Compound	Case	Method	Remark	Mean bond length of NH bound to 3 cations (at the surface) [Å]	Mean Bader charge of NH bound to 3 cations (at the surface) [e]	Mean bond length of NH2 bound to 2 cations (at the surface) [Å]	Mean Bader charge of NH2 bound to 2 cations (at the surface) [e]	Mean bond length of O bound to 3 cations (at the surface) [Å]	Mean Bader charge of O bound to 3 cations (at the surface) [e]
unsupported (-101) nanosheet comprising 8 cationic layers of m-HfO2 (P21/c)	NH substituted for O on both faces, 3 per face per 35 Å² cell	r2SCAN+rVV10	not checked against measurements	2.20	-1.21	2.29	-0.64	2.08	-1.31